First-principles data

r2SCAN gives YZrSnC in P-6m2, #187 a N(E) within ~0.2 eV of E_F of 0.293 states/eV per atom.

PBEsol gives NbAu2 in I4/mmm, #139 a N(E) within ~0.2 eV of E_F of 0.731 states/eV per atom and a Fermi-surface average of v_F of 3.440 10⁵ m/s.

MS1 predicts that SnTe in Pnma, #62 (pressurized to 2 GPa) has a N(E) within ~0.2 eV of E_F of 0.045 states/eV per atom.

rev-vdW-DF2 predicts that ZrV4Hf in F-43m, #216 has a N(E) within ~0.2 eV of E_F of 1.994 states/eV per atom.

LDA gives TiPdCuAu in I-4m2, #119 a N(E) within ~0.2 eV of E_F of 0.964 states/eV per atom, a Fermi-surface average of v_F of 1.873 10⁵ m/s, a spin polarisation of the electronic states near the Fermi level of 10.21 % and a largest on-site spin moment of 0.173 μB.

PBEsol gives Ti4WCo5 in P4/mmm a N(E) within ~0.2 eV of E_F of 1.091 states/eV per atom and a largest on-site spin moment of 0.387 μB.

LDA gives NbRhCu4 in F-43m, #216 a N(E) within ~0.2 eV of E_F of 0.311 states/eV per atom.

PBEsol+SOC gives BaMgAlSn2 in I-4m2, #119 a N(E) within ~0.2 eV of E_F of 0.392 states/eV per atom.

SCAN predicts that Mg2RuCd in Imm2, #44 has a N(E) within ~0.2 eV of E_F of 0.507 states/eV per atom and a Fermi-surface average of v_F of 4.326 10⁵ m/s.

LAK predicts that RhZnCu4 in F-43m, #216 has a N(E) within ~0.2 eV of E_F of 0.471 states/eV per atom.

r²SCAN+rVV10 predicts that gray As in R-3m, #166 has a N(E) within ~0.2 eV of E_F of 0.069 states/eV per atom.

TPSS predicts that YNiAs in P63mc (on the lattice of YPdAs) has a N(E) within ~0.2 eV of E_F of 0.399 states/eV per atom.